Computed values

Compound & Case & Theory & Remark & Result \\
\hline
amorphous SiO₂ with 4.1×10¹⁴ OH/cm² & inhibitor layer of FC6H4NH2 (bound by FC6H4NH2 + OH* → C6H5NF* + H2O), 1.45 nm² surface unit cell, packing density 0.7 molecules/nm² & r2SCAN+rVV10 & one patch of a glass that a learned potential made; the slab has a lower form; this layer may not form & highest occupied Kohn-Sham eigenvalue of the slab, measured from the vacuum level -5.46 eV; slab CBM position on the absolute (vacuum) energy scale -1.70 eV \\
H/Si(110) at a coverage of one H on every top-layer Si atom & etch step (*Si)(*SiH)2SiH + H2O(g) + H2O(g) → (*Si)(*SiH)2Si(OH) + H2(g) + H2O(g) (H2O replacing H, with a second H2O as the proton's relay), 1.25 nm² surface cell & r2SCAN+rVV10 & its k-points omit Γ, so the gap may be too wide & highest occupied level of the slab relative to the vacuum level before reaction -5.31 eV; lowest unoccupied level of the slab relative to the vacuum level before reaction -3.23 eV; vacuum-referenced energy of the slab's highest occupied state after reaction and desorption of any volatile product -5.38 eV \\